Calculated properties

At the DFT (r2SCAN) level, B2 CoAl (Pm-3m) shows a DOS within ~0.2 eV of EF of 0.379 states/eV per atom and an avg. Fermi velocity vF of 3.153 10⁵ m/s.
At the PW91 level, the (110) surface of Cu2InAl3 (Fmm2) (4.4 Å film) (remark: doubtful) shows a DOS within ~0.2 eV of EF of 0.401 states/eV per atom.
At the DFT (PBE) level, the (100) surface of YCu2Ge2 (I4/mmm) (4.0 Å film) shows a DOS within ~0.2 eV of EF of 0.301 states/eV per atom.
At the DFT (r2SCAN) level, tetragonal HfSiTe (P4/nmm) shows a DOS within ~0.2 eV of EF of 0.229 states/eV per atom.
At the DFT (PBE) level, delta′-NbN(101̄0) (7.8 Å thin film) shows a DOS within ~0.2 eV of EF of 0.469 states/eV per atom.
At the DFT (r2SCAN) level, hexagonal NbSi₂(0001) (8.8 Å thin film) shows a DOS within ~0.2 eV of EF of 0.709 states/eV per atom.
According to DFT (PBE), monoclinic WMoGe₂Si₂(100) (C2/m) (4.0 Å thin film) has a DOS within ~0.2 eV of EF of 1.037 states/eV per atom.
At the DFT (LDA) level, rhombohedral Li₃Ga₂ (R3̄m) shows a DOS within ~0.2 eV of EF of 0.184 states/eV per atom.
According to DFT (PBEsol), tetragonal ScCu₃(100) (I4/mmm) (7.9 Å thin film) has a DOS within ~0.2 eV of EF of 0.616 states/eV per atom.
At the DFT (LDA) level, the (010) surface plane of nisbite (NiSb₂) (15.7 Å thin film) shows a DOS within ~0.2 eV of EF of 0.492 states/eV per atom.
According to r²SCAN+rVV10, orthorhombic PtPdSi₂ (Pmn2₁) has a DOS within ~0.2 eV of EF of 0.252 states/eV per atom.
According to DFT (PBEsol), the (100) surface of SiC (Pmma) (7.5 Å film) has a DOS within ~0.2 eV of EF of 0.284 states/eV per atom.
According to WC, the (100) surface of CsAgF3 (I4/mcm) (12.6 Å film) has a DOS within ~0.2 eV of EF of 0.225 states/eV per atom.
According to DFT (PBE), orthorhombic WVO₄(010) (Cmmm) (6.9 Å thin film) has a DOS within ~0.2 eV of EF of 0.504 states/eV per atom, a spin polarization near the Fermi level of 38.70 % and a largest on-site spin moment of 1.715 μB.
According to DFT (PBEsol), trigonal TiSSe (P3m1) has a DOS within ~0.2 eV of EF of 0.264 states/eV per atom and an avg. Fermi velocity vF of 3.726 10⁵ m/s.
At the RPBE level, orthorhombic ZrTiNiSi₃(010) (Amm2) (7.4 Å thin film) shows a DOS within ~0.2 eV of EF of 0.698 states/eV per atom.